Calculated properties

Q: What does MACE-MPA-0 (machine-learned potential) give for W$_3$Hf$_3$Ge$_2$Si in #189?
A: The elastic constant C44 is 97.76 GPa, the Poisson's ratio (Hill average) is 0.305, the longitudinal speed of sound in a polycrystal is 4.840 km/s, the transverse speed of sound in a polycrystal is 2.563 km/s and the elastic Debye temperature is 333.5 K.

Q: What does PET-OMat-S (machine-learned potential) give for ZnCeLaCa in #139?
A: The elastic constant C44 is 21.31 GPa, the Poisson's ratio (Hill average) is 0.254, the longitudinal speed of sound in a polycrystal is 3.177 km/s, the transverse speed of sound in a polycrystal is 1.825 km/s and the elastic Debye temperature is 189.2 K.